Relaxed structures from a DFT study of P on S's site at the Zn core of the 30° Shockley partial in ZnS (F-43m)

They can include metastable forms and reference structures, such as a clean host or a free molecule. Learned potentials proposed many of the starting structures, and made any amorphous part.

The defect in the dipole's cell (PS287Zn288, charge -1), relaxed in r2SCAN:
576
Lattice="20.4859 -18.6917 0.9476 19.2474 18.6917 -1.1336 0 0 15.2456" pbc="T T T"
Zn 12.668 9.674 -0.459
Zn 25.906 9.762 -0.523
S 12.691 12.03 -0.46
S 25.895 12.075 -0.486
S 21.555 5.834 -0.361
Zn 17.109 6.578 -0.361
Zn 23.742 6.631 -0.417
S 17.1 8.921 -0.397
S 23.714 8.955 -0.44
Zn 19.302 9.708 -0.392
S 19.314 12.044 -0.374
Zn 14.907 12.798 -0.387
Zn 21.519 12.844 -0.402
Zn 21.618 3.505 -0.274
S 21.551 15.175 -0.337
Zn 17.177 15.936 -0.3
S 24.025 -0.403 -0.077
Zn 19.61 0.387 -0.089
Zn 26.165 0.451 -0.091
Zn 12.993 0.326 -0.021
Zn 17.559 -2.727 0.092
Zn 24.2 -2.736 0.115
S 15.391 -3.517 0.168
S 28.755 -3.459 0.218
Zn 28.738 -5.832 0.307
S 13.265 -6.653 0.357
Zn 11.035 -2.732 0.389
Zn 31.004 -2.783 0.541
Zn 8.856 -5.84 0.556
S 8.839 -3.542 0.64
S 35.44 -3.548 0.628
Zn 4.517 -2.707 0.744
S 31.187 -0.449 0.809
S 37.773 -0.415 0.759
Zn 35.601 0.381 0.805
S 4.583 -0.373 0.85
Zn 2.422 0.411 0.915
Zn 9.137 0.306 0.964
S 35.758 2.709 0.985
Zn 4.837 3.515 1.095
Zn 31.401 3.584 1.131
S 9.327 2.675 1.222
S 31.472 5.908 1.189
Zn 29.249 0.645 1.315
Zn 7.123 6.59 1.255
P 29.268 2.856 1.355
S 11.562 5.759 1.416
Zn 27.042 6.673 1.359
S 27.011 8.988 1.37
Zn 24.813 12.869 1.43
Zn 11.574 3.37 1.465
S 24.858 5.853 1.482
Zn 13.766 6.542 1.496
Zn 20.435 6.606 1.542
S 13.776 8.901 1.455
S 20.413 8.939 1.512
Zn 15.983 9.68 1.506
Zn 22.61 9.735 1.471
S 16.007 12.027 1.518
S 22.61 12.062 1.496
Zn 18.217 12.816 1.535
S 16.119 2.707 1.609
S 22.737 2.719 1.639
Zn 18.303 3.485 1.635
Zn 24.907 3.529 1.559
S 18.242 5.822 1.551
S 18.261 15.154 1.598
Zn 20.475 15.96 1.578
S 20.733 -0.398 1.83
S 27.31 -0.432 1.822
Zn 16.315 0.373 1.82
Zn 22.9 0.397 1.812
S 14.169 -0.412 1.888
S 23.087 -15.944 2.027
S 18.689 -3.504 2.005
S 25.345 -3.51 2.037
Zn 20.871 -2.728 1.985
Zn 18.71 -15.175 2.06
S 18.769 -12.843 2.13
S 25.377 -12.829 2.119
Zn 20.973 -12.055 2.103
S 20.988 -9.719 2.121
Zn 23.193 -8.949 2.127
S 16.559 -6.613 2.148
S 23.182 -6.608 2.091
Zn 25.387 -5.854 2.128
Zn 18.745 -5.831 2.09
Zn 27.553 -2.759 2.079
Zn 14.26 -2.731 2.07
Zn 14.413 -12.037 2.216
S 27.623 -9.74 2.194
Zn 16.588 -8.934 2.168
S 29.849 -6.619 2.232
S 14.401 -9.724 2.252
Zn 29.838 -8.987 2.284
Zn 12.158 -5.871 2.271
S 12.125 -3.583 2.259
Zn 9.97 -8.939 2.394
S 9.954 -6.633 2.444
Zn 32.075 -5.892 2.392
S 32.115 -3.539 2.457
Zn 34.348 -2.768 2.536
S 5.579 -3.505 2.636
Zn 7.795 -2.695 2.566
S 7.835 -0.388 2.749
S 34.479 -0.425 2.698
Zn 32.335 0.439 2.716
Zn 38.878 0.393 2.673
S 1.317 -0.392 2.813
Zn 5.706 0.407 2.761
Zn 34.707 3.52 2.906
S 5.932 2.747 3.002
S 32.523 2.737 3.014
Zn 8.203 3.435 3.113
Zn 30.337 6.664 3.093
Zn 28.156 3.61 3.193
S 8.221 5.807 3.169
S 28.131 5.932 3.271
Zn 10.447 6.542 3.305
S 10.455 8.915 3.256
Zn 25.907 9.762 3.283
S 25.896 12.075 3.324
S 12.765 2.667 3.413
S 14.91 5.802 3.413
S 21.555 5.834 3.45
Zn 17.109 6.578 3.449
Zn 23.743 6.632 3.385
S 17.1 8.921 3.414
S 23.714 8.956 3.371
Zn 12.668 9.673 3.354
Zn 19.302 9.708 3.418
S 12.692 12.029 3.355
S 19.314 12.044 3.437
Zn 14.909 12.799 3.424
Zn 21.52 12.844 3.408
S 26.003 2.75 3.485
Zn 14.953 3.452 3.493
Zn 21.617 3.505 3.533
S 21.552 15.175 3.474
Zn 17.178 15.937 3.51
S 19.44 2.716 3.554
S 10.933 -0.54 3.699
S 17.447 -0.4 3.741
S 24.023 -0.403 3.736
Zn 19.611 0.387 3.722
Zn 26.159 0.446 3.67
Zn 12.993 0.326 3.79
Zn 22.001 -15.168 3.937
S 22.006 -3.502 3.903
Zn 17.559 -2.726 3.903
Zn 24.2 -2.737 3.921
S 19.787 -15.964 3.96
S 22.066 -12.829 4.005
Zn 17.685 -12.052 4.044
Zn 24.283 -12.058 4.024
S 24.305 -9.711 4.037
Zn 19.884 -8.941 4.028
S 19.864 -6.609 3.999
S 26.526 -6.598 4.047
Zn 22.059 -5.838 3.99
S 15.391 -3.516 3.98
S 28.749 -3.451 4.027
S 15.491 -12.847 4.111
S 17.688 -9.724 4.069
Zn 26.521 -8.957 4.092
Zn 15.439 -5.833 4.057
Zn 28.738 -5.829 4.119
Zn 13.284 -8.959 4.165
S 13.265 -6.652 4.169
Zn 11.035 -2.732 4.2
S 11.079 -9.713 4.287
Zn 30.986 -2.765 4.348
Zn 8.857 -5.84 4.366
S 35.441 -3.547 4.439
S 8.839 -3.542 4.451
Zn 4.517 -2.707 4.554
S 31.173 -0.395 4.617
S 37.771 -0.414 4.57
Zn 35.6 0.384 4.61
S 4.583 -0.373 4.662
Zn 2.422 0.411 4.727
Zn 9.138 0.307 4.775
S 35.765 2.71 4.804
Zn 4.837 3.516 4.907
Zn 31.459 3.59 4.907
S 9.327 2.675 5.034
S 31.445 5.893 4.993
Zn 29.25 0.661 5.107
Zn 7.124 6.592 5.067
S 29.244 2.893 5.185
S 11.562 5.76 5.228
Zn 27.022 6.694 5.166
S 27.007 9.001 5.186
Zn 24.812 12.87 5.24
Zn 11.574 3.371 5.276
S 24.849 5.86 5.297
Zn 13.766 6.542 5.307
S 13.777 8.902 5.267
S 20.412 8.939 5.323
Zn 15.984 9.681 5.317
Zn 22.609 9.737 5.279
S 16.007 12.028 5.33
S 22.61 12.063 5.307
Zn 18.218 12.816 5.346
S 16.119 2.707 5.42
Zn 18.302 3.486 5.445
Zn 24.886 3.54 5.362
S 18.241 5.822 5.362
Zn 20.433 6.607 5.351
S 18.261 15.155 5.41
Zn 20.476 15.961 5.388
S 22.729 2.72 5.453
S 20.733 -0.399 5.643
S 27.327 -0.378 5.629
Zn 16.315 0.373 5.631
Zn 22.898 0.397 5.621
S 14.169 -0.412 5.7
S 23.088 -15.943 5.839
S 18.688 -3.506 5.817
S 25.36 -3.487 5.848
Zn 20.87 -2.729 5.796
Zn 18.716 -15.173 5.875
S 18.771 -12.841 5.943
S 25.377 -12.828 5.931
Zn 20.975 -12.052 5.915
S 20.991 -9.715 5.934
Zn 23.196 -8.942 5.939
S 23.189 -6.599 5.903
Zn 18.743 -5.834 5.901
Zn 25.394 -5.839 5.939
Zn 14.26 -2.73 5.881
Zn 27.568 -2.735 5.89
Zn 14.403 -12.047 6.021
S 27.624 -9.737 6.006
Zn 16.582 -8.939 5.978
S 16.557 -6.618 5.96
S 29.85 -6.613 6.044
S 14.392 -9.735 6.062
Zn 29.839 -8.984 6.096
Zn 12.158 -5.87 6.082
S 12.125 -3.582 6.07
Zn 9.97 -8.936 6.202
Zn 32.074 -5.881 6.2
S 9.954 -6.631 6.256
S 32.109 -3.52 6.259
Zn 34.349 -2.769 6.346
S 5.579 -3.505 6.447
Zn 7.795 -2.695 6.377
S 34.48 -0.423 6.508
Zn 32.345 0.432 6.541
Zn 38.877 0.393 6.484
S 1.317 -0.392 6.624
S 7.835 -0.388 6.561
Zn 5.706 0.408 6.572
Zn 34.693 3.52 6.709
S 5.933 2.748 6.813
S 32.483 2.738 6.814
Zn 8.204 3.436 6.924
Zn 30.346 6.672 6.911
S 8.222 5.808 6.98
Zn 28.118 3.646 7.08
S 28.135 5.935 7.069
Zn 10.448 6.544 7.116
S 10.456 8.917 7.067
Zn 25.901 9.77 7.097
S 25.894 12.08 7.137
S 12.764 2.667 7.224
S 14.909 5.802 7.224
Zn 23.733 6.639 7.199
S 17.1 8.921 7.225
S 23.71 8.96 7.183
Zn 12.668 9.677 7.164
Zn 19.301 9.709 7.229
S 12.691 12.036 7.163
S 19.314 12.045 7.247
Zn 14.909 12.799 7.235
Zn 21.519 12.845 7.219
S 26.002 2.752 7.284
Zn 14.952 3.452 7.304
Zn 21.61 3.508 7.346
S 21.55 5.836 7.262
Zn 17.108 6.579 7.26
S 21.552 15.175 7.285
Zn 17.178 15.937 7.322
S 19.436 2.715 7.366
S 10.933 -0.54 7.511
S 24.026 -0.399 7.547
Zn 19.61 0.387 7.534
Zn 26.158 0.448 7.503
S 17.447 -0.4 7.553
Zn 12.993 0.327 7.602
Zn 22.002 -15.167 7.749
S 22.009 -3.5 7.714
Zn 17.559 -2.727 7.715
Zn 24.202 -2.735 7.734
S 19.789 -15.964 7.775
S 22.067 -12.827 7.817
Zn 24.283 -12.055 7.836
S 24.306 -9.708 7.849
Zn 19.881 -8.942 7.839
S 19.864 -6.609 7.81
Zn 22.06 -5.837 7.801
S 15.391 -3.517 7.791
S 28.75 -3.442 7.839
S 15.479 -12.85 7.92
Zn 17.679 -12.054 7.853
S 17.684 -9.726 7.879
Zn 26.522 -8.953 7.903
S 26.527 -6.592 7.857
Zn 15.439 -5.834 7.868
Zn 28.739 -5.825 7.93
Zn 13.285 -8.958 7.976
S 13.265 -6.653 7.98
Zn 11.035 -2.732 8.012
S 11.078 -9.713 8.097
Zn 8.856 -5.838 8.178
S 35.44 -3.546 8.25
Zn 30.99 -2.769 8.164
S 8.839 -3.541 8.263
Zn 4.517 -2.706 8.365
S 31.18 -0.398 8.435
S 37.77 -0.413 8.381
Zn 35.6 0.384 8.426
S 4.583 -0.373 8.472
Zn 2.423 0.411 8.537
Zn 9.138 0.307 8.587
S 35.748 2.711 8.608
Zn 4.838 3.517 8.718
Zn 31.468 3.599 8.738
S 9.327 2.675 8.845
S 31.444 5.896 8.808
Zn 29.253 0.634 8.941
Zn 7.125 6.593 8.878
S 29.252 2.876 8.972
S 11.562 5.76 9.039
Zn 27.018 6.696 8.981
S 27.007 9 8.993
Zn 11.575 3.371 9.088
S 24.847 5.862 9.104
Zn 13.766 6.542 9.118
S 13.777 8.902 9.076
S 20.41 8.941 9.135
Zn 15.984 9.681 9.128
Zn 22.606 9.739 9.093
S 16.008 12.028 9.14
S 22.608 12.065 9.119
Zn 24.811 12.872 9.053
S 16.116 2.706 9.231
Zn 24.884 3.546 9.18
S 18.238 5.823 9.173
Zn 20.429 6.609 9.164
Zn 18.218 12.816 9.157
S 18.262 15.155 9.22
Zn 20.476 15.96 9.2
S 22.73 2.721 9.26
Zn 18.298 3.486 9.257
S 27.322 -0.382 9.447
Zn 16.314 0.372 9.443
Zn 22.899 0.398 9.437
S 14.168 -0.413 9.511
S 20.735 -0.398 9.454
S 18.689 -3.505 9.628
Zn 20.871 -2.728 9.608
S 23.089 -15.943 9.65
Zn 18.707 -15.174 9.683
S 25.378 -12.827 9.742
Zn 20.971 -12.053 9.725
S 20.989 -9.716 9.744
S 23.188 -6.599 9.714
Zn 18.743 -5.833 9.713
S 25.359 -3.487 9.661
Zn 14.26 -2.731 9.693
Zn 27.568 -2.744 9.709
S 18.765 -12.842 9.753
Zn 14.406 -12.045 9.837
S 27.624 -9.736 9.817
Zn 16.583 -8.939 9.79
Zn 23.194 -8.942 9.75
S 16.557 -6.618 9.771
Zn 25.393 -5.84 9.752
S 14.391 -9.734 9.874
Zn 29.839 -8.982 9.907
S 29.85 -6.611 9.854
Zn 12.158 -5.871 9.894
S 12.125 -3.583 9.881
Zn 9.97 -8.936 10.017
Zn 32.074 -5.881 10.012
S 9.953 -6.632 10.067
S 32.11 -3.521 10.073
Zn 34.35 -2.77 10.159
Zn 7.795 -2.694 10.189
S 5.579 -3.503 10.259
S 34.482 -0.424 10.322
Zn 38.878 0.393 10.295
S 1.317 -0.392 10.434
S 7.835 -0.387 10.372
Zn 5.706 0.407 10.383
Zn 32.348 0.431 10.373
Zn 34.692 3.52 10.526
S 5.933 2.747 10.625
S 32.483 2.737 10.629
Zn 8.204 3.435 10.736
Zn 30.346 6.671 10.737
S 8.222 5.807 10.791
Zn 28.117 3.644 10.889
S 28.134 5.933 10.871
Zn 10.448 6.542 10.927
S 10.456 8.915 10.877
Zn 25.9 9.77 10.909
S 25.894 12.08 10.947
S 12.764 2.667 11.036
S 14.909 5.802 11.036
Zn 23.731 6.639 11.013
S 17.099 8.921 11.037
S 23.709 8.961 10.993
Zn 12.669 9.674 10.974
Zn 19.301 9.709 11.043
S 12.693 12.031 10.971
Zn 14.909 12.798 11.046
Zn 21.519 12.844 11.033
S 26 2.75 11.087
Zn 14.953 3.452 11.116
S 21.548 5.836 11.071
Zn 17.108 6.579 11.074
S 19.313 12.045 11.06
S 21.551 15.175 11.097
Zn 17.179 15.936 11.133
S 19.433 2.715 11.175
Zn 21.606 3.508 11.155
S 10.933 -0.54 11.322
Zn 19.61 0.387 11.346
Zn 26.16 0.447 11.335
S 17.446 -0.401 11.363
S 24.027 -0.399 11.36
Zn 12.993 0.326 11.413
S 22.009 -3.5 11.526
Zn 17.559 -2.727 11.526
S 19.786 -15.963 11.58
Zn 22 -15.167 11.558
S 22.066 -12.828 11.627
Zn 24.282 -12.056 11.646
S 19.864 -6.609 11.621
Zn 22.06 -5.837 11.614
S 15.391 -3.518 11.602
Zn 24.203 -2.735 11.551
S 15.478 -12.85 11.734
Zn 17.678 -12.055 11.666
S 17.684 -9.727 11.691
S 24.305 -9.709 11.659
Zn 26.521 -8.954 11.714
Zn 19.881 -8.942 11.651
S 26.527 -6.594 11.669
Zn 15.438 -5.835 11.68
Zn 28.739 -5.826 11.743
S 28.751 -3.444 11.653
Zn 13.285 -8.959 11.791
S 13.265 -6.654 11.792
Zn 11.035 -2.732 11.824
S 11.078 -9.714 11.909
Zn 8.856 -5.839 11.99
Zn 30.99 -2.764 11.979
S 8.839 -3.541 12.074
S 35.442 -3.548 12.061
Zn 4.516 -2.706 12.178
S 37.773 -0.414 12.192
Zn 35.603 0.383 12.241
S 4.583 -0.373 12.284
S 31.178 -0.398 12.254
Zn 2.422 0.411 12.349
Zn 9.138 0.307 12.398
S 35.757 2.71 12.415
Zn 4.837 3.515 12.529
Zn 31.46 3.589 12.57
S 31.444 5.892 12.626
S 9.327 2.675 12.656
Zn 7.124 6.59 12.689
Zn 29.258 0.656 12.774
S 29.244 2.891 12.761
Zn 27.021 6.691 12.797
S 27.007 8.999 12.8
Zn 11.574 3.37 12.899
S 11.562 5.759 12.85
S 24.846 5.86 12.91
Zn 13.766 6.542 12.93
S 13.776 8.902 12.888
S 20.412 8.939 12.947
Zn 15.983 9.681 12.94
Zn 22.609 9.737 12.907
S 22.609 12.063 12.931
Zn 24.812 12.87 12.866
S 16.118 2.707 13.043
Zn 24.878 3.542 12.992
S 18.241 5.822 12.986
Zn 20.433 6.607 12.978
S 16.007 12.027 12.953
Zn 18.217 12.816 12.969
S 18.261 15.154 13.033
Zn 20.475 15.96 13.012
S 22.721 2.718 13.065
Zn 18.302 3.485 13.071
S 14.169 -0.412 13.322
S 20.732 -0.399 13.264
S 27.328 -0.381 13.263
Zn 16.314 0.373 13.254
Zn 22.898 0.397 13.252
S 18.688 -3.507 13.439
Zn 20.87 -2.729 13.42
S 23.087 -15.944 13.46
Zn 18.711 -15.174 13.493
Zn 20.973 -12.053 13.536
S 23.188 -6.6 13.525
Zn 18.742 -5.834 13.524
S 25.361 -3.488 13.474
Zn 14.26 -2.731 13.504
Zn 27.572 -2.741 13.527
S 18.768 -12.842 13.563
S 25.377 -12.829 13.553
S 20.99 -9.716 13.555
S 27.623 -9.74 13.627
Zn 16.581 -8.94 13.603
Zn 23.195 -8.943 13.562
S 16.556 -6.618 13.583
Zn 25.394 -5.84 13.564
Zn 14.402 -12.048 13.655
S 14.391 -9.735 13.687
Zn 29.838 -8.987 13.717
S 29.85 -6.619 13.664
Zn 12.158 -5.871 13.706
S 12.125 -3.583 13.693
Zn 9.97 -8.938 13.833
Zn 32.075 -5.89 13.82
S 9.954 -6.633 13.878
S 32.116 -3.536 13.877
Zn 34.35 -2.77 13.97
Zn 7.795 -2.695 14.001
S 5.579 -3.505 14.071
S 34.486 -0.427 14.131
Zn 38.878 0.392 14.108
S 1.317 -0.392 14.247
S 7.835 -0.388 14.184
Zn 5.706 0.407 14.195
Zn 32.347 0.43 14.205
Zn 34.694 3.516 14.333
S 5.932 2.747 14.436
S 32.504 2.735 14.442
Zn 8.203 3.435 14.547
S 8.221 5.807 14.602
Zn 30.336 6.66 14.561
S 28.128 5.924 14.672
Zn 10.447 6.541 14.739
S 10.455 8.914 14.689
S 12.765 2.667 14.847
Zn 28.148 3.605 14.778
S 14.91 5.802 14.848
S 25.979 2.746 14.882
Zn 14.953 3.451 14.928
S 19.44 2.715 14.989
S 10.933 -0.54 15.134
S 17.446 -0.4 15.175
S 22.006 -3.503 15.336
S 19.786 -15.964 15.393
Zn 22 -15.168 15.37
S 22.065 -12.829 15.438
S 19.863 -6.61 15.432
Zn 22.059 -5.838 15.424
S 15.487 -12.851 15.544
Zn 17.681 -12.055 15.477
Zn 24.282 -12.059 15.458
S 17.686 -9.726 15.502
S 24.304 -9.712 15.47
Zn 26.521 -8.959 15.524
Zn 19.882 -8.942 15.462
S 26.526 -6.601 15.48
Zn 15.438 -5.834 15.491
Zn 13.283 -8.96 15.604
S 11.078 -9.717 15.72
